First-principles data

Formula & Space group & Theory & Result \\
\hline
Ag3PS3 & C2/c, No. 15 & r²SCAN & hole mass (along b) 0.89 m_e; hole mass (along a) 1.3 m_e; hole mass (normal to the ab plane) 2.4 m_e \\
HgMn3Cl8 & R-3m, No. 166 & r2SCAN+U+rVV10 & hole mass (in the ab plane) 2.4 m_e \\
MnAlSiO5 & Pnnm, No. 58 & r2SCAN+U & hole mass (along b) 1.9 m_e; hole mass (along a) 1.9 m_e; hole mass (along c) 6.0 m_e \\
C14H10F3NO & P-1 & r2SCAN+rVV10 & hole mass (at 7° from a) 5.8 m_e; hole mass (at 8° from b) 36 m_e \\
Sr5Fe4WO15 & C2/m, No. 12 & r2SCAN+U & hole mass (at 5° from a) 0.48 m_e; hole mass (along b) 1.2 m_e; hole mass (at 5° from the normal to the ab plane) 3.1 m_e \\
CsAuSe3 & C2/c, No. 15 & r2SCAN+rVV10 & hole mass (at 16° from [101]) 0.53 m_e; hole mass (along b) 0.83 m_e; hole mass (at 7° from [10−1]) 1.1 m_e \\
KBaGaF6 & P312, No. 149 & r²SCAN & hole mass (in the ab plane) 32 m_e; hole mass (along c) 11 m_e \\
Na2PbThSe4 & P2/m & r2SCAN+rVV10 & hole mass (at 5° from the normal to the ab plane) 0.43 m_e; hole mass (along b) 1.6 m_e; hole mass (at 5° from a) 2.7 m_e \\